DFT results

r2SCAN+rVV10 gives Si0.5Ge0.5(100)-(2×1) with Cl-capped dimers (one Cl per dimer atom) and adsorbed SiH2Cl2 (not dissociated, surface concentration 0.82E14 cm-2) (remark: one random arrangement of the alloy) a shortest nonbonded Si···Cl distance between adsorbate Si and surface Cl of 3.49 Å, a largest-magnitude change in Si-H bond length on adsorption (signed) of -0.004 Å and a largest-magnitude change in Si-Cl bond length on adsorption (signed) of 0.004 Å.